Computed values

- Hf₆C(0001) (P3̄m1): r²SCAN surface energy 1.9 J/m2
- γ-Ni₂SiO₄: r2SCAN+U bulk modulus 224 GPa; vs measured: bulk modulus 223 GPa (γ (spinel), isothermal, Birch-Murnaghan fit with K' fixed at 4, static compression)
- CdGaAlSe₄(100) (I4̄): r²SCAN surface energy 0.5 J/m2
- Mg₄Mo₂O₉ (C2/c): HSE (remark: the magnetic order is undecided) largest atomic moment 0.46 μB, magnetisation 0.15 T, lead of parallel spins over the best other order 0.0 meV per magnetic atom